Computed values

HSE06 hybrid DFT predicts that the (001) surface of BiTiNbO6 in P1 (ending in half a plane of Bi over O and O, from the bulk band edges) has an electron affinity (EA) of 2.5 eV.
r2SCAN meta-GGA predicts that the (100) surface of Y6Zn23 in Fm-3m (ending in Y4Zn3 over 4 Zn) has an electron work function of 3.4 eV.